Simulation summary

We ran HSE06 on interstitial C in a stack of monoclinic HfO2(001) between Ti3AlC(001) electrodes (in the electrode's outer plane at interface 1, 7.5×10¹³ per cm²) (remark: one site in one model; run without spin; not checked against measurements) and found that its formation energy at the electrode's Fermi level (against graphite) is -1.28 eV.
We ran DD-RSH-CAM on interstitial Mg in hafnon (hafnium orthosilicate) (remark: this charge state isn't settled) and found that its Mg–O nearest-neighbour bond length for charge -2 is 1.98 Å and its Mg–O nearest-neighbour bond length for charge -3 is 1.98 Å.
We ran r2SCAN on an O atom (neighbours Zn at 1.96 Å (which has 4 O), Zn at 2.01 Å (4 O), In at 2.10 Å (5 O), In at 2.23 Å (5 O); 2.5 Å from the defect) at interstitial H (charge 0; as H on metal; nearest metals Zn at 1.8 Å, Zn at 2.0 Å, In at 2.4 Å, Zn at 2.6 Å and In at 3.0 Å) in amorphous In-Ga-Zn oxide (In:Ga:Zn = 1:1:4) (remark: a learned potential made the glass; the structure isn't a minimum in HSE06; this form is never the stable one in HSE06) and found that its oxygen-17 isotropic hyperfine coupling (HFC) is -22.8 MHz, its smallest-magnitude principal value of the ¹⁷O hyperfine tensor is -11.2 MHz, its intermediate-magnitude principal value of the ¹⁷O hyperfine tensor is -11.5 MHz and its ¹⁷O hyperfine coupling Azz (largest-magnitude principal value) is -45.6 MHz.
We ran r2SCAN-D4//ωB97X-D3(BJ) on e + GeCl2(CO) → Cl + GeCl(CO)+ + 2e (dissociative ionization, gas phase) (remark: not checked against measurements) and found that its thermochemical onset at 0 K is 11.13 eV.